Simulation summary

Formula; System; Functional; Remark; Fermi level, counted upwards from the conduction band minimum, at which the ion takes two electrons and parts into a neutral O vacancy and a distant ion (charge +1) [eV]
Cl_O in a-InGaZnO4 (cooling rate 3 K/ps); nearest neighbors of the original O atom: Zn (2.02 Å), In (2.07 Å), Zn (2.10 Å), In (2.12 Å); HSE06 (relaxed in HSE06); "a learned potential made the glass; not checked against measurements; one site in one model; includes a lasting rearrangement of the glass"; 0.33
substitutional F at the O site in a-InGaZnO with In:Ga:Zn = 5:1:6; nearest neighbors of the original O atom: Zn (2.02 Å), In (2.14 Å), Zn (2.24 Å), In (2.36 Å); HSE06 (relaxed in HSE06); "a learned potential made the glass; not checked against measurements; one site in one model"; 0.64
Cl on O's site in amorphous In-Ga-Zn oxide (In:Ga:Zn = 4:2:3); at an O site originally bonded to Ga at 1.82 Å, Zn at 1.97 Å, Zn at 2.02 Å, In at 2.26 Å; HSE06 (relaxed in HSE06); "a learned potential made the glass; not checked against measurements; one site in one model; includes a lasting rearrangement of the glass"; 0.22
substitutional F at the O site in a-InGaZnO with In:Ga:Zn = 10:1:1; averaged over 3 sites, 4 In in the first shell of the replaced O; HSE06; "a learned potential made the glass; not checked against measurements; the sites that gave a value needn't be typical; some of the neutral vacancies are shallow in r2SCAN, and may ionise in a larger cell"; 0.87